{"compound": "HfNb2Ni4Si8Ta", "space_group": "I4mm", "system": "spins alternating (110) planes", "method": "PBEsol", "calculated energy band gap [eV]": 0.0}
{"compound": "Al3As4Ga2Sb", "space_group": "Imm2", "method": "HSE06", "calculated lowest direct band-gap energy E_dir [eV]": 1.565}
{"compound": "In3GaAs2Sb2", "space_group": "Pmm2", "system": "+3% biaxial strain in the (001) plane, other dimensions held", "method": "r2SCAN", "calculated energy band gap [eV]": 0.0}
{"compound": "F5NiRb2", "space_group": "P4/mmm", "system": "spins alternating (001) planes", "method": "PBEsol", "net magnetization [Bohr magnetons per atom]": 0.0}